Compound	Symmetry	Case	Method	Remark	γ_surf [J/m2]
TlSb15Br48 (010)	Cm	-	r²SCAN+rVV10	-	0.20
SrMg15Te8S8	C2	(10-1) surface	DFT-r2SCAN	-	0.61
Sr3Ir	Pnma	(010) surface	r²SCAN+rVV10	-	0.45
Ga3RuTb (100)	Pm-3m	-	DFT-r2SCAN	-	1.52
SnTlS3 (001)	P-1	-	DFT-r2SCAN	-	0.23
Ti3B2 (210)	P4/mbm	-	DFT-r2SCAN	-	2.88
TaPd6Ag	P4/mmm	(001) surface	DFT-r2SCAN	-	1.35
AuCu3-type Pd3Y (100)	-	-	DFT-r2SCAN	-	1.68
BaLiP (10-13)	P6_3/mmc	-	DFT-r2SCAN	-	0.68
TaIrSr2O6 (11-1)	C2/m	-	DFT-r2SCAN	may be polar	1.46
NiRh3Cd2	R-3m	(10-14) surface, no spin	DFT-r2SCAN	-	1.70
In4HgP4S (10-11)	R3m	-	DFT-r2SCAN	-	0.80
12R-FeNaCs2F6 (02-21)	-	-	r²SCAN+U	-	0.41
inverse spinel zinc orthostannate (210)	P4_122	-	DFT-r2SCAN	-	1.40
sigma-phase IrTa2 (210)	-	-	DFT-r2SCAN	-	3.01
AcGe2 (105)	I4_1/amd	-	DFT-r2SCAN	-	0.63
Ti2AgBe2	P4/mbm	(001) surface	DFT-r2SCAN	-	2.26
Ba3SrTa2O9	P63/m	(10-11) surface	DFT-r2SCAN	perhaps lowered by a distortion	1.00
ZrSb2	Pnnm	(120) surface	DFT-r2SCAN	-	0.92
cadmium chloride (CdCl2)	I-42d	(111) surface plane	r²SCAN+rVV10	-	0.29
Zn2HgMg2Se5 (001)	I-4m2	-	r²SCAN+rVV10	may be polar	1.48
BeZnSi2N4 (210)	Pc	-	DFT-r2SCAN	-	2.29
GaCoMn (110)	I4mm	-	DFT-r2SCAN	-	1.57
Sc3Hf2Sb3	P63/mcm	(10-10) surface	DFT-r2SCAN	-	1.21
Co2Ga2Ge	P-3m1	(10-10) surface, no spin	DFT-r2SCAN	-	1.54
Zr5Pb3	P63/mcm	(10-12) surface	r²SCAN+rVV10	-	1.60
MgFeGaO4	P4122	(110) surface	r²SCAN+U	may be polar	1.88
SrIBr	Pnma	(201) surface	r²SCAN+rVV10	-	0.37
BiSn8Be8As12P3 (22-1)	C2	-	DFT-r2SCAN	-	0.81
NaPt4Ga2	P42/mnm	(221) surface	DFT-r2SCAN	-	1.27
Ca7PdF16	R-3m	(10-10) surface	DFT-r2SCAN	-	0.84
CaGa2H2	P-3m1	(0001) surface	DFT-r2SCAN	-	0.68